DFT results

- Al₄Se₃S (P3m1), -0.5% uniaxial strain parallel to [112̄0]: PET-OMAD-S+D3(BJ) (machine-learned potential) strain energy per atom 0.165 meV atom⁻¹, uniaxial stress σ (positive in tension) -0.448 GPa